Calculated properties

We ran r²SCAN+rVV10 with HSE06 band edges on a Zr_Sn center in S3SnZr (No. 62) (in the growth environment that most promotes this defect) (remark: further charges may be stable) and found that its formation energy at the VBM for charge state +2 is -0.41 eV and its formation energy at the VBM for charge state +1 is 0.59 eV.
When the (0001) surface of HfSe2 (R-3m) (ending in Se over Hf, from the bulk band edges) is calculated with r²SCAN+rVV10, the E_vac − E_CBM is 5.18 eV.
We ran r²SCAN+rVV10 with HSE06 band edges on a V_Y center in AlMgSe4Y (No. 74) and found that its unpaired-electron count n_unp at a net charge of -1 is 0.00 and its unpaired-electron count n_unp at a net charge of -2 is 1.
When CaTc2O8 (P-3m1) is calculated with DFT-HSE06, the theoretical electronic band gap of a single layer is 4.99 eV.
When a random solid solution of PbxSn1−xO (x = 0.5) (No. 129) is calculated with r²SCAN+rVV10, the mean separation between nearest-neighbor lead and oxygen atoms is 2.33 Å and the mean separation between nearest-neighbor tin and oxygen atoms is 2.20 Å.
When the CuF6Zr(100) surface (No. 2) (outermost layer half a layer of Cu, subsurface F, from the bulk band edges) is calculated with DFT-HSE06, the E_vac − E_CBM is 5.39 eV.
We ran DFT-HSE06 on the As_Si–N_i complex in 4H-CSi (No. 186) (remark: N_i can rearrange into a lower defect) and found that its binding energy of the complex (positive if bound) for As_Si[1+] + N_i[1+] → (As_Si–N_i)[2+] is -0.59 eV, its binding energy of the complex (positive if bound) for As_Si[1+] + N_i[0] → (As_Si–N_i)[1+] is 0.12 eV and its binding energy of the complex (positive if bound) for As_Si[1+] + N_i[1−] → (As_Si–N_i)[0] is 0.52 eV.
We ran DFT-HSE06 on the Br3CsCu(001) surface (No. 20) (outermost layer CsBr, subsurface Br, from the bulk band edges) and found that its ionisation energy is 6.41 eV.
When the (001) surface of BaCrO4 (Pnma) (ending in O over O and Ba) is calculated with DFT-r2SCAN, the outward relaxation of surface O atoms relative to the slab center is 0.03 Å.
We ran DFT-HSE06 on the As2CuYZn(10-12) surface (No. 156) (outermost layer As, subsurface YCu, from the bulk band edges) and found that its E_vac − E_CBM is 3.62 eV.
We ran DFT-r2SCAN on the SiZr8(100) surface (No. 139) (outermost layer Zr, subsurface 2 Zr) and found that its direction-averaged surface stress (tensile positive) is 2.6 N/m.
We ran r²SCAN with HSE06 band edges on a H_i center in BaO9Te4 (No. 15) (in the growth environment that most promotes this defect) and found that its energy of defect formation with the Fermi level at the gap centre is 0.83 eV.
When a Be_Al center in olivine-type Al2MgS4 (Wyckoff site 4c, atomic coordinates 0.41, 0.25, 0.91) is calculated with r²SCAN with HSE06 band edges, the zero-phonon transition energy for electron capture by the q = 0 defect is 3.16 eV, the Franck–Condon relaxation energy on electron trapping by the 0 charge state is 0.77 eV, the avg. phonon energy (e⁻ capture at q = 0) is 36 meV, the lower bound to the Huang-Rhys S factor for electron capture at a centre in charge state 0 is 21.0, the classical nonradiative multiphonon (NMP) barrier for electron capture in charge state 0 is 1.87 eV and the vertical emission energy for radiative electron capture by the 0 state is 2.39 eV.
We ran DFT-r2SCAN on TiAs2O7 (C2/c) and found that its energy above hull (E_hull) is 0.0 meV/atom, its atomisation energy per atom is 4.92 eV atom⁻¹ and its mass density is 4.07 g/cm3.
When the Ga_Zr–N_O complex in baddeleyite (O2Zr) is calculated with DFT-r2SCAN, the ΔE relative to the closest pair (lowest found, q = -2, d = 3.88 Å) is 0.03 eV, the ΔE relative to the closest pair (lowest found, q = -2, d = 4.05 Å) is 0.14 eV, the ΔE relative to the closest pair (lowest found, q = -2, d = 4.27 Å) is 0.02 eV, the ΔE relative to the closest pair (lowest found, q = -2, d = 4.4 Å) is 0.04 eV, the ΔE relative to the closest pair (lowest found, q = -2, d = 4.47 Å) is 0.12 eV and the ΔE relative to the closest pair (lowest found, q = -2, d = 4.52 Å) is 0.04 eV.
When the Cd2Mg2Se3Te(001) surface (No. 5) (outermost layer half a layer of Te, subsurface Cd) is calculated with r²SCAN+rVV10, the outward relaxation of surface Te atoms relative to the slab center is 0.13 Å.
We ran DFT-HSE06 on a V_Cd center in AgAlCdTe3 (No. 8) (remark: further charges may be stable) and found that its trap level Et − Ev (1−/2−) is 0.30 eV and its trap depth Ec − Et (1−/2−) is 1.03 eV.
We ran r²SCAN with HSE06 band edges on a samarium dopant on an indium site in ordered In<sub>1.5</sub>Ga<sub>0.5</sub>O<sub>3</sub> (Ia-3) (optimal growth conditions for forming the defect) and found that its energy of defect formation with the Fermi level at the gap centre is 1.33 eV.
When the Mo2S2Sb(10-1) surface (No. 11) (outermost layer Sb, subsurface S) is calculated with DFT-r2SCAN, the outward relaxation of surface Sb atoms relative to the slab center is 0.14 Å.
When Sm migration by the vacancy mechanism in Sm2O2(CN2) (P-3m1) (charge: 3, path: the easiest) is calculated with r²SCAN on a learned potential's paths, the E_mig is 2.81 eV.
We ran r²SCAN+rVV10 on AgW6Te6 (C2/m) and found that its bulk layer spacing d is 7.89 Å and its min. interlayer contact length is 3.62 Å.
When the Cs2N4NiO12(010) surface (No. 2) (outermost layer half a layer of O, subsurface half a layer of O, half a layer of O, N, half a layer of O and N, from the bulk band edges) is calculated with DFT-HSE06, the ionisation energy is 8.32 eV.
We ran DFT-r2SCAN on the Hf2In3Ir2Ti(031) surface (No. 38) (outermost layer half a layer of In, subsurface Ir and, on the other side, outermost layer half a layer of In, subsurface In) and found that its average surface energy is 1.74 J/m^2 and its azimuthally averaged mean surface stress (tensile > 0) is 2.2 N/m.
When F on S's site in Mg2GeS4 (Pnma) (site 8d at 0.17 0.52 0.25, in the growth that favours it most) is calculated with r²SCAN with HSE06 band edges (remark: further charges may be stable), the formation energy at the VBM for charge state +1 is -0.05 eV, the formation energy at the VBM for charge state 0 is 2.00 eV and the formation energy at the VBM for charge state -1 is 4.02 eV.
When a vacancy of Hf next to a vacancy of O in HfSiO4 (I41/amd) is calculated with PBE0 (remark: the host may rearrange around v_Hf–v_O(+2)), the binding energy of the complex (positive if bound) for V_Hf[0] + V_O[2+] → (V_Hf–V_O)[2+] is 1.83 eV.
When the FeNbO4(001) surface (No. 12) (outermost layer O, subsurface O and FeO, from the bulk band edges) is calculated with DFT-HSE06, the E_vac − E_CBM is 4.05 eV.
When the monoclinic CaGa2O4(001) surface (outermost layer 2 O, subsurface O, O, Ga, Ga, CaGa and Ga) is calculated with DFT-r2SCAN, the outward relaxation of surface O atoms relative to the slab center is -0.15 Å.
When Pd3PtSe8 (R-3m) is calculated with DFT-HSE06, the theoretical electronic band gap of a single layer is 1.14 eV.
When As vacancy in Al2AsP (P-4m2) is calculated with DD-RSH-CAM (remark: further charges may be stable), the trap level Et − Ev (3+/1+) is 0.45 eV, the trap depth Ec − Et (3+/1+) is 1.67 eV, the trap level Et − Ev (1+/1−) is 1.49 eV and the trap depth Ec − Et (1+/1−) is 0.63 eV.
When a V_Cd center in Cd2S3Zn (No. 44) (in the growth environment that most promotes this defect) is calculated with r²SCAN with HSE06 band edges (remark: further charges may be stable), the formation energy at the VBM for charge state +4 is 1.46 eV, the formation energy at the VBM for charge state +2 is 1.18 eV, the formation energy at the VBM for charge state +1 is 2.16 eV, the formation energy at the VBM for charge state 0 is 2.60 eV, the formation energy at the VBM for charge state -1 is 3.22 eV and the formation energy at the VBM for charge state -2 is 4.41 eV.
When the GaO4V(010) surface (No. 63) (outermost layer half a layer of Ga, subsurface 2 O) is calculated with DFT-r2SCAN, the occupied surface-state energy relative to the VBM is 0.14 eV, the bulk CBM minus lowest unoccupied surface-state energy is 0.19 eV and the direction-averaged surface stress (tensile positive) is -2.7 N/m.
When the BiO3Y(100) surface (No. 62) (outermost layer 2 O, subsurface O) is calculated with DFT-r2SCAN, the specific surface energy is 0.94 J/m^2.